Calculated properties

- uncovered TiN(100) compared with amorphous SiO<sub>2</sub> having an OH density of 4.1 nm⁻², initial uptake of MoCl5 after the inhibitor butanethiol (100 Pa; a full layer wherever it stays), precursor pressure of 10 Pa: transition-state theory on optB88-vdW//r2SCAN+rVV10 (no better than guessing on published processes) (remark: r2SCAN+rVV10 missed its lab check on sticking probabilities; first steps on ideal surfaces, not a film's selectivity; one patch of a glass that a learned potential made; the limits are for a further step that takes 1 s or no time; the slab has a lower form; this approach missed its lab check on selectivity; uptake on SiO2 may be too low; uptake on TiN(100) is rough) lower bound of log10 of the TiN(100)-to-SiO<sub>2</sub> uptake-rate ratio at 250 °C -24.0, lower bound of log10 of the TiN(100)-to-SiO<sub>2</sub> uptake-rate ratio at 400 °C -19.8, lower bound of log10 of the TiN(100)-to-SiO<sub>2</sub> uptake-rate ratio at 550 °C -18.8, upper end of the estimated range of log10 of the TiN(100)-to-SiO<sub>2</sub> uptake rate ratio at 250 °C -18.6, upper end of the estimated range of log10 of the TiN(100)-to-SiO<sub>2</sub> uptake rate ratio at 400 °C -15.4, upper end of the estimated range of log10 of the TiN(100)-to-SiO<sub>2</sub> uptake rate ratio at 550 °C -13.1